DFT results

With HSEsol, we obtain for CoZrLiSi in #216 a lowest optical phonon frequency at Γ (imaginary shown as negative) of 235.4 cm⁻¹.